Simulation summary

PBE gives KSr2Ni8Sn3 in Pnnm a unit-cell edge length a of 10.90 angstrom, a b lattice parameter of 12.29 angstrom and a unit-cell parameter c of 4.131 angstrom.

PBEsol predicts that monoclinic Ni5Ge3 in C2/c, #15 (-1% (100) biaxial strain) has a computed band gap of 0.00 eV.

PBE gives HfZr3S8 in I-42m a computed smallest direct gap of 1.073 eV.

PBE predicts that monoclinic Cd2MnZnSe4 in Cm, #8 has a hole eff. mass (directional harmonic avg.) of 0.143 m_0 and a maximum spin magnetic moment on a single atom of 4.291 Bohr magnetons.